Simulation summary

We ran DFT-HSE06 on a (001) slab of orthorhombic Zr₂InN (space group Cmcm) (9.2 Å thick film) (remark: doubtful: it includes the strain energy of another functional's geometry) and found that its specific surface energy is 1.27 J m-2.
We ran DFT-PBEsol on Pd on the Cu site (Pd(Cu)) (site 2 of 2) in orthorhombic La₂Cu₃Ga (space group Fmmm) (5.56% Pd doping) and found that its N(E) within ~0.4 eV of EF is 0.796 states/eV per atom.
Experimentally, CuSO4 (Pnma) has an ordered moment of 0.83 μB (for Cu, 4.2 K). When chalcocyanite (CuSO₄) is calculated with DFT-r2SCAN (remark: not the ground state), the max. atomic spin moment ms is 0.744 μB.
We ran r²SCAN+D3(BJ)-ATM on orthorhombic Ca₂Cu₂Ga (space group Immm) and found that its theoretical energy band gap is 0.00 eV.
When CuSn2GaO4 (space group C2/m) is calculated with DSH, the theoretical maximum gap around the Fermi energy is 1.776 eV and the theoretical ε(lowest unoccupied) − ε(highest occupied) is 1.776 eV.
When a (001) slab of monoclinic MoSi₂O₆ (space group C2/c) (4.9 Å thick film) is calculated with DFT-HSE06, the theoretical minimum direct band gap is 1.608 eV.
We ran HISS on a sheet of AcFBrI (remark: doubtful) and found that its E_vac − E_CBM is 2.64 eV.
When C substituting for Ge (next to 4 Ge, 2 Mo, 1 Si and 3 W) in WMo2Ge4Si2 (space group Fmm2) (25% C) is calculated with OFR2, the N(E) within ~0.4 eV of EF is 0.378 states/eV per atom.
When a (110) slab of tetragonal Fe₅Co₃Pt₂ (space group P4/mmm) (7.7 Å thick film) is calculated with HISS, the magnetic moment is 2.24 μB per atom.
We ran BEEF-vdW on orthorhombic AgAuCu₁₂Ga₂ (space group Imm2) and found that its N(E) within ~0.4 eV of EF is 0.270 states/eV per atom.
In the lab, undoped ZnO (P63mc) shows a band gap of 3.34 eV. We ran DFT-r2SCAN on Br on the O site (Br(O)) in B1 ZnO (1-in-16 replacement) and found that its theoretical maximum gap around the Fermi energy is 1.228 eV and its theoretical ε(lowest unoccupied) − ε(highest occupied) is 0.000 eV.
We ran DFT-r2SCAN on Sc on the Ca site (Sc(Ca)) in hexagonal Na₃Ca₃AlSb₄ (space group P6₃mc) (1-in-12 replacement) (remark: doubtful: the moment doesn't fit the electron count, so bands are partly filled on this k-mesh) and found that its total magnetic moment per cell is 0.504 μB and its max. atomic spin moment ms is 0.372 μB.